[PBEsol] BaSrCd2 (R3m), on the lattice of BaSrZn2: bulk modulus = 30 GPa
[MACE-MPA-0+D3(BJ) (machine-learned potential)] Hf3SnS7Se (No. 156): bulk modulus = 33 GPa